Computed values

crystal, symmetry, system, theory, remark, result
rhombohedral Al2 Mg1 S4, #166, "aluminum-on-magnesium antisite defect (Al_Mg), growth conditions giving the lowest defect formation energy", r2SCAN+rVV10 with HSE06 band edges, -, E_form (EF at midgap) -0.68 eV
kermesite (Sb2OS2), -, "sulfur vacancy (V_S), crystallographic site 2i, (x, y, z) = (0.49, 0.31, 0.2)", r2SCAN+rVV10 with HSE06 band edges, further charges may be stable, transition level (2+/0) above Ev 1.11 eV; transition level (2+/0) below Ec 0.85 eV
hexagonal O19 Ta6 Te2, #176, tellurium vacancy (V_Te), r2SCAN+rVV10 with HSE06 band edges, -, photoluminescence linewidth at 300 K for recombination of a conduction-band electron with the defect in charge state +2 0.75 eV
α-GaN, -, nickel atom occupying a gallium lattice site (Ni_Ga), DFT-HSE06, -, "ZPL energy for hole capture by the -1 charge state 1.72 eV; dFC (hole capture, initial charge state -1) 0.50 eV; avg. phonon energy (h⁺ capture at q = -1) 71 meV; lower-bound estimate of the Huang–Rhys parameter S for hole trapping in charge state -1 7.0; classical activation energy for non-radiative capture of a hole by the defect with charge -1 0.76 eV; PL peak position for radiative hole capture by the -1 charge state 1.23 eV"